[PET-OMAD-S (machine-learned potential)] IrSn4 [P4/nbm], (100) surface, 12.7 Å film: surface energy per unit area = 1.04 J m-2
[HISS] NbCrN (niobium chromium nitride) [P4/nmm, tetragonal], (101) surface plane, slab thickness = 11.1 Å (remark: doubtful: it includes the strain energy of another functional's geometry): surface energy per unit area = 4.01 J m-2
[SevenNet-0 (machine-learned potential)] intermetallic Fe2Ir(110) surface [C2/m, monoclinic], slab thickness = 5.3 Å: surface energy per unit area = 2.85 J m-2
[PET-OMAD-S (machine-learned potential)] intermetallic Ba6Sr8Ca(0001) surface [R-3, rhombohedral], slab thickness = 8.5 Å: surface energy per unit area = 0.29 J m-2
[r²SCAN] intermetallic Mg5LaY2(100) surface [I4/mmm, tetragonal], slab thickness = 5.3 Å: surface energy per unit area = 0.93 J m-2
[EAM (force field)] intermetallic Al2Cu(010) surface [P2_1/m, monoclinic], slab thickness = 9.7 Å: surface energy per unit area = 1.27 J m-2
[GGA-PBEsol] SrBeAsH(11-20) surface [P3m1, trigonal], slab thickness = 5.9 Å: surface energy per unit area = 0.93 J m-2
[GGA-PBEsol] RbKAu2 [Amm2], (010) surface, 9.3 Å film (remark: doubtful: the cells may differ in a second way, such as a distortion that only some of them made, so their differences needn't come from the stated change): surface energy per unit area = 0.33 J m-2
[MACE-MPA-0 (machine-learned potential)] BaMgAg [Pnma], (001) surface, 17.9 Å film: surface energy per unit area = 0.41 J m-2
[r²SCAN+D3(BJ)-ATM] intermetallic CaGa4(100) surface [I4/mmm, tetragonal], slab thickness = 10.8 Å (remark: doubtful: it includes the strain energy of another functional's geometry): surface energy per unit area = 0.87 J m-2
[SOGGA] intermetallic TaNbCo(110) surface [Fmmm, orthorhombic], slab thickness = 4.3 Å (remark: doubtful: it includes the strain energy of another functional's geometry): surface energy per unit area = 3.00 J m-2
[TPSS] zinc-blende aluminum arsenide(110) surface, slab thickness = 4.0 Å: surface energy per unit area = 0.60 J m-2
[HSE] RuTlF6 (ruthenium thallium fluoride) [R-3m, rhombohedral], (11-20) surface plane, slab thickness = 11.6 Å: surface energy per unit area = 0.06 J m-2
[DFT-LDA] Sc5As4Se(110) surface [I4/m, tetragonal], slab thickness = 18.1 Å (remark: doubtful: it includes the strain energy of another functional's geometry): surface energy per unit area = 1.37 J m-2
[BEEF-vdW] Ta2CN(11-20) surface [P-6m2, hexagonal], slab thickness = 7.4 Å (remark: doubtful: it includes the strain energy of another functional's geometry): surface energy per unit area = 2.90 J m-2
[r²SCAN+rVV10+SOC] Pb2CdSn2S5 (lead cadmium tin sulfide) [R-3m, rhombohedral], (11-20) surface plane, slab thickness = 8.1 Å (remark: doubtful: it includes the strain energy of another functional's geometry): surface energy per unit area = 0.33 J m-2
[SevenNet-0 (machine-learned potential)] intermetallic TaNb2W2Mo(010) surface [Amm2, orthorhombic], slab thickness = 6.8 Å: surface energy per unit area = 2.98 J m-2
[r²SCAN] TaNb2W2Si10 (tantalum niobium tungsten silicide) [Fmmm, orthorhombic], (010) surface plane, slab thickness = 8.0 Å: surface energy per unit area = 2.14 J m-2
[HISS] NbRh8 [I4/mmm], (110) surface, 11.4 Å film (remark: doubtful: it includes the strain energy of another functional's geometry): surface energy per unit area = 2.54 J m-2
[HSE03] Ti2Au [I4/mmm], (001) surface, 5.6 Å film (remark: doubtful: it includes the strain energy of another functional's geometry): surface energy per unit area = 3.13 J m-2
[PET-OMat-S (machine-learned potential)] intermetallic SrRuIrGa2(100) surface [I-4m2, tetragonal], slab thickness = 6.4 Å: surface energy per unit area = 1.34 J m-2
[SCAN+rVV10] intermetallic ScNi3Ga2(10-10) surface [P6_3/mmc, hexagonal], slab thickness = 3.5 Å (remark: doubtful: it includes the strain energy of another functional's geometry): surface energy per unit area = 2.13 J m-2
[N12] Na4InBr5 (sodium indium bromide) [I4/m, tetragonal], (110) surface plane, slab thickness = 13.5 Å (remark: doubtful: it includes the strain energy of another functional's geometry): surface energy per unit area = 0.16 J m-2
[HSE] intermetallic CoCu2Al(11-20) surface [R3m, rhombohedral], slab thickness = 6.5 Å (remark: doubtful: it includes the strain energy of another functional's geometry): surface energy per unit area = 1.40 J m-2